Simulation summary

Al₃BP₄ (P-4m2) by PET-OMAD-S (machine-learned potential) (remark: without LO-TO splitting) → highest zone-center phonon frequency 626 cm⁻¹
CSi₄ (C2/m) by DFT-r2SCAN (remark: without LO-TO splitting) → highest zone-center phonon frequency 726 cm⁻¹
Ni₃AgN (Pm-3m) by DFT-r2SCAN (remark: without LO-TO splitting) → highest zone-center phonon frequency 510 cm⁻¹
BaCdB₂O₅ (C2) by DFT-PBEsol (remark: without LO-TO splitting) → highest zone-center phonon frequency 1307 cm⁻¹
SnCo₃Ge₂ (P6/mmm) by DFT-HSE06 (remark: without LO-TO splitting) → highest zone-center phonon frequency 338 cm⁻¹
lithium hexafluoroplumbate (P-31m) by DFT-PBEsol (remark: without LO-TO splitting) → highest zone-center phonon frequency 495 cm⁻¹
Ca2ZnCd3Ga2Al2 (C2), +1.5% shear strain between [001] and [010] by DFT-PBEsol (remark: without LO-TO splitting) → highest zone-center phonon frequency 266 cm⁻¹
Ti₂ZrS₄Se₂ (P3m1), (0001) plane strained biaxially by +0.5% by r2SCAN+D3(BJ) (remark: without LO-TO splitting) → highest zone-center phonon frequency 359 cm⁻¹
Sc3In2Al2N7 (R-3m) by PET-OMat-S (machine-learned potential) (remark: without LO-TO splitting) → highest zone-center phonon frequency 651 cm⁻¹
P₂OS₂ (Cmc2₁) by r2SCAN+D3(BJ) (remark: without LO-TO splitting) → highest zone-center phonon frequency 1170 cm⁻¹
TiPtSSe3 (P3m1) by r2SCAN+D3(BJ) (remark: without LO-TO splitting) → highest zone-center phonon frequency 329 cm⁻¹
La₂CN₂O₂ (P-3m1) by DFT-r2SCAN (remark: without LO-TO splitting) → highest zone-center phonon frequency 2096 cm⁻¹
cesium hexabromotungstate(V) (R-3m) by DFT-HSE06 (remark: without LO-TO splitting) → highest zone-center phonon frequency 232 cm⁻¹
K₃LuBrCl₅ (P1), using the Rb₃LuBrCl₅ cell parameters by DFT-r2SCAN (remark: without LO-TO splitting) → highest zone-center phonon frequency 254 cm⁻¹
Ba₂MgS₂I₂ (I4/mmm) by DFT-r2SCAN (remark: without LO-TO splitting) → highest zone-center phonon frequency 341 cm⁻¹
ordered PbZn₂S₂.₅Se₀.₅ (R3m) by DFT-r2SCAN (remark: without LO-TO splitting) → highest zone-center phonon frequency 327 cm⁻¹